Relaxed structures from a DFT study of these cases:
- interstitial Cl in Al4Ca (I4/mmm)
- Cl on Ca's site in Al4Ca (I4/mmm)
- off-center Cl on Al's site in Al4Ca (I4/mmm)

They can include metastable forms and reference structures, such as a clean host or a free molecule. Learned potentials proposed many of the starting structures, and made any amorphous part.

A periodic cell (Al144Ca35Cl), relaxed in r2SCAN:
180
Lattice="-12.993 0 11.2034 0 12.993 11.2034 0 12.993 -11.2034" pbc="T T T"
Al 0 15.149 -8.375
Al -2.234 13.087 -8.284
Al -0.018 17.303 -6.861
Al -0.035 8.606 -6.847
Al -4.387 12.958 -6.847
Al -0.018 12.975 -6.844
Ca -2.159 10.834 -5.556
Ca -2.181 15.16 -5.554
Al -0.005 8.647 -4.302
Al -4.346 12.988 -4.302
Al 0.001 17.34 -4.315
Al -0.006 6.474 -2.793
Al -2.181 8.645 -2.787
Al -4.348 10.812 -2.787
Al -0.002 10.827 -2.788
Al -6.519 12.987 -2.793
Al -2.166 12.991 -2.788
Al -4.349 15.165 -2.786
Al -0.003 15.173 -2.785
Al -2.168 17.333 -2.788
Al -0.008 19.506 -2.798
Al -2.173 6.467 -1.274
Al -6.526 10.82 -1.274
Al -2.173 10.82 -1.27
Al -6.526 15.157 -1.273
Al -2.175 15.162 -1.268
Al -2.168 19.499 -1.259
Ca -4.31 4.318 -0.003
Ca 0.001 4.319 0.004
Ca -8.674 8.683 -0.003
Ca -4.328 8.665 0
Ca -8.674 12.994 0.004
Ca -4.337 12.999 0
Ca -8.674 17.312 0.006
Ca -4.327 17.341 0.012
Ca -4.278 21.708 0.014
Cl -0.158 25.828 0.138
Al -1.728 24.258 1.107
Al -2.132 2.162 1.283
Al -6.484 6.509 1.267
Al -2.155 6.491 1.273
Al -6.502 10.838 1.273
Al -2.152 10.841 1.275
Al -10.831 10.861 1.283
Al -10.853 15.133 1.284
Al -6.508 15.172 1.272
Al -2.16 15.198 1.278
Al -6.471 19.515 1.281
Al -2.143 19.598 1.294
Al -2.128 21.866 2.705
Al -4.119 23.858 2.705
Al -4.31 2.171 2.824
Al -6.502 4.345 2.802
Al -2.204 4.331 2.817
Al -8.648 6.491 2.802
Al -4.322 6.459 2.796
Al -10.822 8.683 2.824
Al -6.534 8.671 2.796
Al -2.183 8.664 2.791
Al -8.662 10.789 2.817
Al -4.329 10.81 2.791
Al -10.837 12.993 2.829
Al -6.529 13.003 2.795
Al -2.189 13.013 2.789
Al -8.675 15.159 2.809
Al -4.337 15.153 2.79
Al -10.827 17.311 2.809
Al -6.522 17.337 2.794
Al -2.175 17.381 2.784
Al -8.649 19.464 2.794
Al -4.309 19.517 2.812
Al -6.469 21.677 2.812
Al -12.898 10.759 2.92
Al -8.673 4.32 4.322
Al -4.364 8.629 4.302
Al -0.014 8.63 4.31
Al -8.683 12.975 4.342
Al -4.363 12.979 4.31
Al -0.019 12.974 4.3
Al -8.67 17.316 4.345
Al -4.351 17.326 4.304
Al -0.017 17.308 4.321
Al -8.66 21.635 4.304
Al -4.282 21.704 4.304
Al -4.359 4.318 4.36
Al -8.675 8.634 4.36
Ca -6.513 2.163 5.62
Ca -10.83 6.48 5.62
Ca -6.512 6.481 5.609
Ca -2.18 6.489 5.594
Ca -10.826 10.812 5.649
Ca -6.504 10.813 5.594
Ca -2.181 10.812 5.585
Ca -2.181 15.15 5.57
Ca -10.827 15.159 5.627
Ca -6.504 15.161 5.594
Ca -10.825 19.482 5.594
Ca -6.49 19.496 5.589
Ca -2.187 19.478 5.594
Ca -6.508 23.799 5.594
Al -4.349 8.644 6.837
Al -0.001 12.992 6.833
Al -4.338 17.332 6.845
Al -8.654 21.648 6.845
Al -8.666 4.327 6.866
Al -4.344 4.344 6.899
Al -8.649 8.649 6.899
Al -12.983 13.003 6.899
Al -8.646 12.994 6.888
Al -4.333 13.001 6.853
Al -8.649 17.336 6.884
Al -0.01 17.311 6.869
Al -4.33 21.656 6.86
Al -8.701 2.168 8.404
Al -10.825 4.292 8.404
Al -6.515 4.333 8.414
Al -8.66 6.478 8.414
Al -4.33 6.513 8.411
Al -10.821 8.644 8.417
Al -2.188 8.629 8.359
Al -6.48 8.663 8.411
Al -8.653 10.825 8.415
Al -4.364 10.805 8.359
Al -0.009 10.826 8.357
Al -10.813 12.99 8.418
Al -6.48 12.985 8.406
Al -2.167 12.984 8.357
Al -0.012 15.143 8.378
Al -8.654 15.167 8.408
Al -4.314 15.179 8.388
Al -10.819 17.332 8.408
Al -6.48 17.323 8.397
Al -2.191 17.29 8.397
Al -8.663 19.506 8.397
Al -4.33 19.486 8.39
Al -10.807 21.672 8.388
Al -6.499 21.656 8.39
Al -8.696 23.795 8.397
Al -2.19 10.803 9.848
Al -10.879 2.114 9.94
Al -10.829 6.467 9.93
Al -6.491 6.502 9.941
Al -10.823 10.818 9.935
Al -6.487 10.825 9.945
Al -2.14 15.107 9.93
Al -10.822 15.164 9.932
Al -6.479 15.159 9.925
Al -10.827 19.507 9.925
Al -6.494 19.492 9.923
Al -10.879 23.846 9.93
Ca -12.987 8.656 11.203
Ca -8.645 8.666 11.215
Ca -12.986 13 11.208
Ca -8.643 12.995 11.206
Ca -4.327 13.003 11.176
Ca -12.99 17.343 11.206
Ca -8.652 17.334 11.198
Ca -12.983 21.659 11.176
Al -10.814 6.485 12.476
Al -10.788 10.833 12.481
Al -6.388 10.85 12.498
Al -10.804 15.182 12.476
Al -6.463 15.18 12.474
Al -10.806 19.523 12.474
Al -12.983 6.464 13.999
Al -10.833 8.656 13.994
Al -12.973 10.804 13.992
Al -8.605 10.818 13.988
Al -10.837 13.007 13.993
Al -6.511 13.023 14.002
Al -12.979 15.149 13.993
Al -8.638 15.147 13.999
Al -10.839 17.348 13.999
Al -12.963 19.475 14.002
Al -8.678 12.976 15.524
Ca -10.836 10.812 16.774
Ca -10.836 15.15 16.784
Al -12.985 8.66 18.057
Al -8.675 12.983 18.072
Al -10.843 12.981 19.582
